Computed values

HSE06+SOC run on o-zirconium(IV) nitride finished: undoped electrical conductivity over relaxation time along the a axis at 900 K = 3.6e-05 ×10¹⁸ per Ω m s, intrinsic b-axis conductivity normalised by the relaxation time τ at 900 K = 6.2e-05 ×10¹⁸ per Ω m s, conductivity-to-relaxation-time ratio (undoped, c direction, 900 K) = 2.1e-05 ×10¹⁸ per Ω m s
r2SCAN+rVV10 with HSE06 band edges run on Pbca ZnSb(010) on Fd-3m ZnGa2O4(110) (remark: this method missed its lab check) finished: ΔE_c (ZnSb relative to ZnGa2O4) = 0.23 eV
r2SCAN with HSE06's shift run on amorphous As5Sb31Te64 (remark: a learned potential made the glass; this method failed a lab check: Tauc gap, between like materials) finished: calculated band gap energy by the Tauc method = 0.629 eV
r2SCAN+SOC run on YMn2P2 (space group No. 139) finished: orbital moment μ_L of Y for spins parallel to [0 1 0.59] = 0.002 μB, orbital moment μ_L of Mn for spins parallel to [0 1 0.59] = 0.020 μB, orbital magnetic moment of yttrium with spins along the a axis = -0.003 μB, orbital magnetic moment of manganese with spins along the a axis = 0.014 μB
r2SCAN meta-GGA run on LaAu2ZnAl2 (space group P-3m1) finished: principal EFG component V_zz at the Au site = 8.21 ×10²¹ V/m², Au quadrupolar asymmetry parameter η_Q = 0.00
r2SCAN+rVV10 run on Li3NpCl8 (space group No. 166) finished: magnetization M = 0.17 μB per atom
r2SCAN+SOC run on NbVO4 (space group No. 15) finished: orbital moment μ_L of V for spins parallel to [1 0.04 0.57] = -0.031 μB, orbital moment μ_L of V for spins parallel to [0.28 −0.13 1] = -0.032 μB
r2SCAN meta-GGA run on Ag4Au2Sn3 (space group No. 12) finished: principal EFG component V_zz at the Au site = 12.7 ×10²¹ V/m², Au quadrupolar asymmetry parameter η_Q = 0.05, absolute value of eQV_zz/h at the gold nucleus = 168 MHz, maximum gold nuclear quadrupole resonance (NQR) frequency = 83.8 MHz
r2SCAN with HSE06 band edges run on K2NiF4-type dicalcium silicate, iron-for-calcium substitution, Δμ at the growth limit of lowest defect ΔH_f finished: energy of formation for net charge +2 with the electron chemical potential at the VBM = -1.33 eV
r2SCAN meta-GGA run on Zr2Ti2In (space group No. 139) finished: mean Bader charge on titanium atoms = 0.19 e
r2SCAN meta-GGA run on Sc5IrCu4 (space group No. 123) finished: principal EFG component V_zz at the Ir site = -2.56 ×10²¹ V/m², Ir quadrupolar asymmetry parameter η_Q = 0.00, absolute value of eQV_zz/h at the iridium nucleus = 50.5 MHz, maximum iridium nuclear quadrupole resonance (NQR) frequency = 25.3 MHz
r2SCAN+rVV10 with HSE06 band edges run on MgZnSe2 (space group No. 122), selenium self-interstitial (remark: further charges may be stable) finished: ε(0/2−) − E_v = 2.77 eV, E_c − ε(0/2−) = 0.29 eV
r2SCAN+SOC run on CrFe2Pd6 (space group No. 69) finished: local orbital moment on Cr for spin quantisation along the c axis = 0.006 μB, local orbital moment on Fe for spin quantisation along the c axis = 0.046 μB, orbital magnetic moment of chromium with spins along the a axis = 0.008 μB, orbital magnetic moment of iron with spins along the a axis = 0.046 μB
r2SCAN+SOC run on Ni2MnGe (space group P4/mmm) finished: orbital magnetic moment of manganese with spins along the a axis = 0.015 μB, local orbital moment on Mn for spin quantisation along the c axis = 0.018 μB
r2SCAN with HSE06 band edges run on magnesite (MgCO3) (space group R-3c), Tm on Mg's site, in the growth that favours it most finished: defect formation energy at mid-gap = 0.86 eV
r2SCAN+rVV10 run on AgCuPSe4 (space group No. 82) finished: square root of the c-axis mean-square displacement (MSD) of Ag at 298 K = 0.253 Å, u_rms of Ag perpendicular to c at 298 K = 0.151 Å, square root of the c-axis mean-square displacement (MSD) of Cu at 298 K = 0.163 Å, u_rms of Cu perpendicular to c at 298 K = 0.144 Å, square root of the c-axis mean-square displacement (MSD) of P at 298 K = 0.119 Å, u_rms of P perpendicular to c at 298 K = 0.130 Å
r2SCAN meta-GGA run on Y5Co2 (space group No. 15) finished: mean spins by Hirshfeld partitioning (Co) = 0.80 μB
DD-RSH-CAM run on thallium bismuth sulfide (space group No. 166), chromium-for-bismuth substitution finished: ε(0/−) − E_v = 0.45 eV, E_c − ε(0/−) = 0.23 eV
r2SCAN meta-GGA run on BaGa2SiO6 (space group C2/c), at 300 K finished: % of heat-carrying phonon scattering from 4ph processes = 16, tunnelling contribution as a percentage of thermal conductivity = 22
r2SCAN+rVV10 with HSE06 band edges run on Sr3TeS2 (space group No. 71), gadolinium-for-strontium substitution, 4i, frac. coords. 0 0 0.32, growth conditions minimizing the defect's E_form (remark: further charges may be stable) finished: defect formation energy at mid-gap = -0.39 eV
r2SCAN meta-GGA run on TiCoIn5 (space group No. 123) (remark: The state that began with all its spins parallel has lost its moments, and lies 43 meV per spin above this order in r2SCAN, which is far less than parallel spins do in the model. So its spins don't follow the model, and none of these values can be relied on) finished: mean Co spin magnetic moment including the spin polarization it induces = 0.70 μB
r2SCAN+rVV10 shifted to the HSE06 gap run on CsBiZnTe3 (space group No. 63) finished: 589 nm refractive index = 3.63
r2SCAN+rVV10 run on Fd-3m LaNi2(111) on P-3m1 Ni2In3(10-10) finished: ΔΦ (LaNi2 relative to Ni2In3) = -1.12 eV
r2SCAN meta-GGA run on CuSb (space group No. 63) finished: luminous transmittance T_lum for a 10 nm thin film = 32 %